DFT results

Task: estimate the r²SCAN result for inverse spinel zinc orthostannate (P4$_1$22, no. 91).
Answer: self-trapping energy E$_{ST}$ of a hole 0.423 eV and energy of the self-trapped hole level above the valence band maximum 1.08 eV

Task: estimate the r²SCAN result for In2AlP3 (I-4m2) (remark: no self-trapped carrier was found).
Answer: self-trapping energy E$_{ST}$ of a hole 0.00 eV

Q: What does r2SCAN+rVV10 give for CaGeSe$_2$ (Pm, no. 6) (remark: no self-trapped carrier was found)?
A: The self-trapping energy E$_{ST}$ of a hole is 0.00 eV.

Task: estimate the r²SCAN result for rocksaline MoMgN$_2$ (remark: no self-trapped carrier was found).
Answer: self-trapping energy E$_{ST}$ of a hole 0.00 eV

Q: What does r2SCAN+rVV10 give for AgMg2InTe4 (I-42m) (remark: no self-trapped carrier was found)?
A: The self-trapping energy E$_{ST}$ of a hole is 0.00 eV.

Task: estimate the r²SCAN result for Ga2SiSe (Pna21) (remark: no self-trapped carrier was found).
Answer: self-trapping energy E$_{ST}$ of a hole 0.00 eV

Task: estimate the r²SCAN result for BeHg$_3$Se$_4$ (I$\bar{4}$2m, no. 121) (remark: no self-trapped carrier was found).
Answer: self-trapping energy E$_{ST}$ of a hole 0.00 eV

Q: What does r²SCAN give for Ti3GeO8 (Cmmm)?
A: The self-trapping energy E$_{ST}$ of a hole is 0.052 eV and the energy of the self-trapped hole level above the valence band maximum is 0.71 eV.

Q: What does r2SCAN+rVV10 give for zinc blende copper iodide (remark: no self-trapped carrier was found)?
A: The self-trapping energy E$_{ST}$ of a hole is 0.00 eV.

Task: estimate the r²SCAN result for Sc$_3$BO$_6$ (Pnma, no. 62).
Answer: self-trapping energy E$_{ST}$ of a hole 0.747 eV and energy of the self-trapped hole level above the valence band maximum 1.93 eV

Task: estimate the r²SCAN result for Mg$_3$(BO$_3$)$_2$ (magnesium orthoborate) (Pnnm, no. 58).
Answer: self-trapping energy E$_{ST}$ of a hole 0.852 eV and energy of the self-trapped hole level above the valence band maximum 2.32 eV

Q: What does r²SCAN give for WTaCsO$_6$ (Ima2, no. 46)?
A: The self-trapping energy E$_{ST}$ of a hole is 0.756 eV and the energy of the self-trapped hole level above the valence band maximum is 2.10 eV.

Task: estimate the r²SCAN result for Zn$_4$MgO$_5$ (P3m1, no. 156) (remark: no self-trapped carrier was found).
Answer: self-trapping energy E$_{ST}$ of a hole 0.00 eV

Task: estimate the r²SCAN result for GaZn$_2$CuTe$_4$ (I$\bar{4}$2m, no. 121) (remark: no self-trapped carrier was found).
Answer: self-trapping energy E$_{ST}$ of a hole 0.00 eV

Task: estimate the r²SCAN result for Sr$_2$H$_3$I (P$\bar{3}$m1, no. 164) (remark: no self-trapped carrier was found).
Answer: self-trapping energy E$_{ST}$ of a hole 0.00 eV

Q: What does r2SCAN+rVV10 give for Be$_2$ZnSe$_3$ (Cc, no. 9) (remark: no self-trapped carrier was found)?
A: The self-trapping energy E$_{ST}$ of a hole is 0.00 eV.

Q: What does r2SCAN+rVV10 give for CuC$_2$N$_3$ (copper(I) dicyanamide) (Cmcm, no. 63) (remark: no self-trapped carrier was found)?
A: The self-trapping energy E$_{ST}$ of a hole is 0.00 eV.

Task: estimate the r²SCAN result for In$_4$ZnP$_4$S (R3m, no. 160) (remark: no self-trapped carrier was found).
Answer: self-trapping energy E$_{ST}$ of a hole 0.00 eV

Q: What does r²SCAN give for Mg4ZnO5 (I4/m)?
A: The self-trapping energy E$_{ST}$ of a hole is 0.489 eV and the energy of the self-trapped hole level above the valence band maximum is 1.23 eV.

Q: What does r2SCAN+rVV10 give for Al2GeTe (I-42d) (remark: no self-trapped carrier was found)?
A: The self-trapping energy E$_{ST}$ of a hole is 0.00 eV.

Q: What does r²SCAN give for CeLi$_2$N$_2$ (P$\bar{3}$m1, no. 164) (remark: no self-trapped carrier was found)?
A: The self-trapping energy E$_{ST}$ of a hole is 0.00 eV.

Q: What does r2SCAN+rVV10 give for CdZn2Te3 (Cc) (remark: no self-trapped carrier was found)?
A: The self-trapping energy E$_{ST}$ of a hole is 0.00 eV.

Q: What does r²SCAN give for Tl3NbSe4 (I-43m) (remark: no self-trapped carrier was found)?
A: The self-trapping energy E$_{ST}$ of a hole is 0.00 eV.

Q: What does r2SCAN+rVV10 give for AgHg2AlS4 (I-42m) (remark: no self-trapped carrier was found)?
A: The self-trapping energy E$_{ST}$ of a hole is 0.00 eV.